compound  space group  experiment  theory  result
orthorhombic BiVO$_{4}$ (bismuth orthovanadate)  Cmcm, orthorhombic  BiVO4 (phase not stated): refractive index 2.45 (at 670 nm, mean index)  r²SCAN shifted to the HSE06 gap with spin–orbit coupling  refractive index at long wavelengths 2.22; electronic permittivity 4.91; refractive index at 589 nm 2.33; birefringence at long wavelengths 0.090; birefringence at 589 nm 0.096; Abbe number 14
tetragonal Ba2 Cu3 O6 Tm1  P4/mmm  -  r²SCAN shifted to the HSE06 gap  refractive index at long wavelengths 2.18; electronic permittivity 4.75; refractive index at 589 nm 2.30; birefringence at long wavelengths 0.331; birefringence at 589 nm 0.438; onset of direct absorption at 1 per μm 3.12 eV
monoclinic C$_{9}$H$_{8}$O  P2$_{1}$/c, monoclinic  -  r²SCAN+rVV10 shifted to the HSE06 gap  refractive index at long wavelengths 1.90; electronic permittivity 3.61; refractive index at 589 nm 2.01; birefringence at long wavelengths 0.706; birefringence at 589 nm 0.896; onset of direct absorption at 1 per μm 3.56 eV
rhombohedral Co$_{2}$Ti$_{3}$P$_{6}$TeO$_{24}$  R3, rhombohedral  -  r²SCAN+U shifted to the HSE06 gap  refractive index at long wavelengths 1.93; electronic permittivity 3.72; birefringence at long wavelengths 0.257; birefringence at 589 nm 1.394; onset of direct absorption at 1 per μm 1.72 eV; theoretical onset above band gap 0.00 eV